First-principles data

Sc<sub>4</sub>Au<sub>3</sub>In (R-3m, rhombohedral) was studied in HSE06 (remark: doubtful: it includes the strain energy of another functional's geometry), where its formation energy from the elements equals -0.77 eV atom⁻¹.

Within LDA, an ultrathin sheet of CdSn<sub>7</sub>O<sub>8</sub> (Pmm2, orthorhombic) (1-layer slab) is found to have a formation energy from the elements of -1.33 eV atom⁻¹.

HfTaNiSi<sub>2</sub> (C2/m, monoclinic) was studied in PET-OMat-S (machine-learned potential), where its formation energy from the elements equals -0.75 eV atom⁻¹.

An ultrathin sheet of LiTlCl<sub>4</sub> (C2/m, monoclinic) (1-layer slab) was studied in r²SCAN+D4, where its formation energy from the elements equals -1.29 eV atom⁻¹.

Within r²SCAN+SOC, BaBi<sub>3</sub> (Pm-3m, cubic) (remark: doubtful: it includes the strain energy of another functional's geometry) is found to have a formation energy from the elements of -0.55 eV atom⁻¹.

MnNi<sub>4</sub>Ge (C2/m, monoclinic) was studied in r2SCAN, where its formation energy from the elements equals -0.19 eV atom⁻¹.

ZrFePd4 (F-43m) was studied in PBEsol, where its formation energy from the elements equals -0.19 eV atom⁻¹.

Within LDA, Mg<sub>2</sub>Cd<sub>2</sub>Se<sub>3</sub>Te (C2, monoclinic) is found to have a formation energy from the elements of -0.77 eV atom⁻¹.

PtTa<sub>2</sub>S<sub>6</sub> (C2/m, monoclinic) was studied in rVV10, where its formation energy from the elements equals -0.97 eV atom⁻¹.

Within r²SCAN+D3(BJ), an ultrathin sheet of boron monoselenide (Fmm2, orthorhombic) (1-layer slab) is found to have a formation energy from the elements of -0.16 eV atom⁻¹.

Within PET-MAD-S 1.6 (machine-learned potential), Ga<sub>2</sub>Al<sub>10</sub>AsP<sub>7</sub>Sb<sub>4</sub> (Cm, monoclinic) is found to have a formation energy from the elements of -0.45 eV atom⁻¹.

Hf4C3 (R-3m) was studied in r²SCAN+SOC (remark: doubtful: it includes the strain energy of another functional's geometry), where its formation energy from the elements equals -1.00 eV atom⁻¹.

MgZn<sub>5</sub>S<sub>2</sub>Se<sub>4</sub> (Cm, monoclinic) was studied in PBEsol, where its formation energy from the elements equals -0.80 eV atom⁻¹.

Sc<sub>9</sub>Bi<sub>3</sub>CN<sub>2</sub> (P-3m1, trigonal) was studied in TM (remark: doubtful: it includes the strain energy of another functional's geometry), where its formation energy from the elements equals -0.96 eV atom⁻¹.

Within r²SCAN+SOC, PtAg<sub>2</sub> (P2/m, monoclinic) (remark: doubtful: it includes the strain energy of another functional's geometry) is found to have a formation energy from the elements of -0.02 eV atom⁻¹.

Sc<sub>3</sub>PdGaSn (I4/mmm, tetragonal) was studied in OFR2, where its formation energy from the elements equals -0.67 eV atom⁻¹.